Simulation summary

With r²SCAN, we obtain for IrCo3Si4 (R3) an E_form of -0.5 eV atom⁻¹.
With RPBE, we obtain for Cd3CoSe4 (Amm2) (remark: doubtful: it includes the strain energy of another functional's geometry) an E_form of -0.4 eV atom⁻¹.
Calculations on Ge3Sb2S3Te3 (Cm) with r²SCAN yield an E_form of -0.1 eV atom⁻¹.
Calculations on ordered Ga0.8Al0.2P0.8Sb0.2 (Cm) with RPBE (remark: doubtful: it includes the strain energy of another functional's geometry) yield an E_form of -0.3 eV atom⁻¹.
Calculations on titania-II (Pbcn) with LDA yield an E_form of -3.5 eV atom⁻¹. Experimentally, TiO2 (phase not stated) has a formation enthalpy of -938.7 kJ/mol (298 K).
With PET-OMat-S (machine-learned potential), we obtain for CeFeCoP2 (I-4m2) an E_form of -1.0 eV atom⁻¹.
With PET-OMat-S (machine-learned potential), we obtain for K5AuSb2 (R-3m) an E_form of -0.5 eV atom⁻¹.
Calculations on Zr3CN (R-3) with GGA-PBE (remark: doubtful: it includes the strain energy of another functional's geometry) yield an E_form of -1.2 eV atom⁻¹.